Calculated properties

O vacancy near the SiO2/4H-SiC(1-100) interface, 2-coordinated site (all Si) in amorphous SiO2, 0.4 Å away from interface 1 | TASK (remark: one site in one model; one charge is only metastable; the same calculation in HSE06 missed its lab check) | (+2/0) charge transition level above the VBM of 4H-SiC -0.10 eV | (+1/0) charge transition level above the VBM of 4H-SiC -0.29 eV
Si_C near the 4H-SiC(0001)/Al2O3 interface, interface 2: Al2O3 on the (000-1) C-polar face of 4H-SiC, site 3.2 Å into the 4H-SiC, 4 Si neighbours | HISS (remark: one site in one model; the same calculation in HSE06 missed its lab check) | (+1/0) charge transition level above the VBM of 4H-SiC 0.49 eV | (0/-2) charge transition level above the VBM of 4H-SiC 2.81 eV